At the rVV10 level, GeBiSbS4 in R3m, #160 (remark: doubtful: the gap is so narrow that the bands may be inverted) shows a mean electron effective mass of 1.32 electron masses.
At the PBE+D3(BJ) level, ordered AlTe0.5Se0.25S0.25 in P3m1, #156 shows a mean electron effective mass of 0.60 electron masses.
At the r²SCAN+rVV10 level, K2SnBr6 in P21/c, #14 (-1% (001) biaxial strain) shows a mean electron effective mass of 0.62 electron masses.
At the DFT (LDA) level, Cs2KYCl6 in Fm-3m shows a mean electron effective mass of 0.40 electron masses.
At the DFT-PBE level, In4AlGaN6 in Cm, #8 shows a mean electron effective mass of 0.06 electron masses.
At the GFN1-xTB (tight binding) level, AlB3N4 in Imm2, #44 (6 GPa) shows a mean electron effective mass of 1.02 electron masses.
According to DFT-PBE, SiGe5N8 in Pm (+3% biaxial strain in the (001) plane, other dimensions held) has a mean electron effective mass of 0.23 electron masses.
According to DFT-PBEsol, Ca5As3H in P63/mcm, #193 (-1% (0001) biaxial strain) has a mean electron effective mass of 0.83 electron masses.